Computed values

When CH2C* dissociation into CH2* and C* on the Al/Ir-terminated IrAl(110) surface is calculated with rev-vdW-DF2 (remark: this method missed its lab check), the activation energy from the adsorbed reactant is 2.06 eV.
We ran r2SCAN+rVV10//rev-vdW-DF2 on the reaction Rh(acac)3* → Rh(CH3C(O)CHC(CH2)O)(acac)2* + H* on Rh(111) precovered with 15.9 Si per nm² (1.57 nm² cell, acac: acetylacetonate) (remark: the same calculation in rev-vdW-DF2 missed its lab check on clean surfaces' barriers; the slab's lower magnetic state isn't used) and found that its activation energy from the adsorbed reactant is 1.62 eV, its reverse E_a relative to isolated adsorbed products is 4.22 eV and its apparent activation barrier, referenced to the gas-phase reactant is 0.90 eV.
We ran rev-vdW-DF2 on AlI* dissociation to Al* and I* on the Mo(111) surface (remark: this method missed its lab check; the saddle is mainly another motion than the bond's breaking) and found that its activation energy from the adsorbed reactant is 0.05 eV and its apparent activation barrier, referenced to the gas-phase reactant is -3.79 eV.
When the reaction Ir(C2H4)* → Ir* + C2H4* on Ir(211) is calculated with RPBE//rev-vdW-DF2, the activation energy from the adsorbed reactant is 0.84 eV.
We ran r2SCAN+rVV10//rev-vdW-DF2 on surface decomposition of Al(CH3)2ClI* to Al(CH3)2Cl* + I* on the Al termination of Al3Ti(110) (remark: the same calculation in rev-vdW-DF2 missed its lab check) and found that its activation energy from the adsorbed reactant is 0.52 eV.
When the breakup of an adsorbed Br2 molecule into 2 surface-bound bromine atoms on the Si-terminated (112) face of MoSi2 in its tetragonal structure is calculated with RPBE//rev-vdW-DF2 (remark: the path may rise further; only an estimate, as no saddle converged), the activation energy from the adsorbed reactant is 0.03 eV and the apparent activation barrier, referenced to the gas-phase reactant is -0.98 eV.
We ran r2SCAN+rVV10//rev-vdW-DF2 on hfac* → CF3C(O)CC(CF3)O* + H* on the Ru(0001) surface (hfac: hexafluoroacetylacetonate) (remark: the same calculation in rev-vdW-DF2 missed its lab check) and found that its activation energy from the adsorbed reactant is 0.96 eV.
We ran rev-vdW-DF2 on CH3N(C)CH2CH2N(CH)CH3(a) → CH3N(C)CH2CH2NCH3(a) + CH(a), NiAl(110), Al/Ni termination (remark: this method missed its lab check) and found that its activation energy from the adsorbed reactant is 0.72 eV.
We ran RPBE//rev-vdW-DF2 on the dissociation of SiH2N(C(CH3)(NCH(CH3)2))(CH(CH3)2)* into SiHN(C(CH3)(NCH(CH3)2))(CH(CH3)2)* and H* on Ni/Si-terminated NiSi(111) (remark: the surface itself rearranges) and found that its activation energy from the adsorbed reactant is 0.26 eV.
When HCHO(ad) → CH2(ad) + O(ad) on β-Mo2N(001) (Mo/N-terminated) is calculated with r2SCAN+rVV10//rev-vdW-DF2 (remark: the same calculation in rev-vdW-DF2 missed its lab check), the activation energy from the adsorbed reactant is 1.11 eV and the apparent activation barrier, referenced to the gas-phase reactant is -1.43 eV.
When the reaction Ti(CH3)2Cp2* → Ti(CH2)(CH3)Cp2* + H* on Si-terminated C49-TiSi2(021) (axes a < c < b) is calculated with optB88-vdW//rev-vdW-DF2 (remark: the same calculation in rev-vdW-DF2 missed its lab check), the activation energy from the adsorbed reactant is 1.29 eV and the apparent activation barrier, referenced to the gas-phase reactant is -0.01 eV.
When Si(CH3)2* → SiCH3* + CH3* on Cu(111) is calculated with rev-vdW-DF2 (remark: this method missed its lab check), the activation energy from the adsorbed reactant is 1.03 eV.